DFT results

Formula  Case  Theory  Remark  Result
clean (110) facet of W  tetrakis(dimethylamido)hafnium adsorbed on a full inhibitor layer of benzenethiol (bound by PhSH → C6H5* + S* + ½ H2; 2.0 per nm²), less one molecule per cell,, 1.48 nm² cell  transition-state theory on r2SCAN+rVV10  not checked against measurements; with estimated vibrations  activation energy for molecular desorption from the Arrhenius equation at 250 °C 1.79 eV; base-10 logarithm of the Arrhenius A factor for non-dissociative desorption in s⁻¹ at 250 °C 23.7; lg(k_des/s⁻¹), molecular desorption, T = 150 °C 2.3; lg(k_des/s⁻¹), molecular desorption, T = 250 °C 6.4; lg(k_des/s⁻¹), molecular desorption, T = 350 °C 9.2
amorphous SiO2 film surface with an areal OH density of 4.1/nm²  HfI4 adsorbed on a full inhibitor layer of bis(dimethylamino)dimethylsilane (bound by SiMe2(NMe2)2 + H* → SiC4H12N* + C2H7N; 2.1 per nm²), less one molecule per cell,, 1.45 nm² cell  transition-state theory on HSE06-D3(BJ)//r2SCAN+rVV10  not checked against measurements; one patch of a glass that a learned potential made; the reference layer relaxed to a lower form; the slab has a lower form; with estimated vibrations  activation energy for molecular desorption from the Arrhenius equation at 250 °C 1.17 eV; lg(k_des/s⁻¹), molecular desorption, T = 150 °C 4.5; lg(k_des/s⁻¹), molecular desorption, T = 250 °C 7.2; lg(k_des/s⁻¹), molecular desorption, T = 350 °C 9.0
bare Ru(0001)  tricarbonyl(trimethylenemethane)ruthenium adsorbed on a full inhibitor layer of pentanenitrile (bound by BuCN → C5H8N* + ½ H2; 2.5 per nm²), less one molecule per cell,, 1.57 nm² cell  transition-state theory on rev-vdW-DF2//r2SCAN+rVV10  not checked against measurements; with estimated vibrations  activation energy for molecular desorption from the Arrhenius equation at 250 °C 2.84 eV; lg(k_des/s⁻¹), molecular desorption, T = 150 °C -15.7; lg(k_des/s⁻¹), molecular desorption, T = 250 °C -9.2; lg(k_des/s⁻¹), molecular desorption, T = 350 °C -4.8
amorphous Si3N4 with 4.3 NH2 and 4.3 NH per nm²  Si2Cl6 adsorbed, 1.16 nm² cell  transition-state theory on rev-vdW-DF2//r2SCAN+rVV10  not checked against measurements; includes a surface proton's move; one patch of a glass that a learned potential made; the slab has a lower form  activation energy for molecular desorption from the Arrhenius equation at 250 °C 1.03 eV; lg(k_des/s⁻¹), molecular desorption, T = 150 °C 6.9; lg(k_des/s⁻¹), molecular desorption, T = 250 °C 9.2; lg(k_des/s⁻¹), molecular desorption, T = 350 °C 10.8; lg(k_des/s⁻¹), molecular desorption, T = 450 °C 11.9
amorphous Al2O3 with 7.2 OH per nm²  MoO2Cl2 adsorbed on a full inhibitor layer of trichloro(propyl)silane (bound by Si(nPr)Cl3 + H* → SiC3H7Cl2* + HCl; 2.7 per nm²), less one molecule per cell,, 1.11 nm² cell  transition-state theory on HSE06-D3(BJ)//r2SCAN+rVV10  not checked against measurements; one patch of a glass that a learned potential made; the slab has a lower form; with estimated vibrations  activation energy for molecular desorption from the Arrhenius equation at 400 °C 1.28 eV; lg(k_des/s⁻¹), molecular desorption, T = 250 °C 6.0; lg(k_des/s⁻¹), molecular desorption, T = 400 °C 8.7; lg(k_des/s⁻¹), molecular desorption, T = 550 °C 10.5
amorphous HfO2 film surface with an areal OH density of 6.7/nm²  (cyclopentadienyl)tris(dimethylamido)hafnium adsorbed on a full inhibitor layer of 3-hexyne (bound by hexyne + H* → C6H11*; 2.5 per nm²), 1.19 nm² cell  transition-state theory on r2SCAN+rVV10  not checked against measurements; one patch of a glass that a learned potential made; with estimated vibrations  activation energy for molecular desorption from the Arrhenius equation at 250 °C 0.66 eV; base-10 logarithm of the Arrhenius A factor for non-dissociative desorption in s⁻¹ at 250 °C 19.1; lg(k_des/s⁻¹), molecular desorption, T = 150 °C 11.3; lg(k_des/s⁻¹), molecular desorption, T = 250 °C 12.8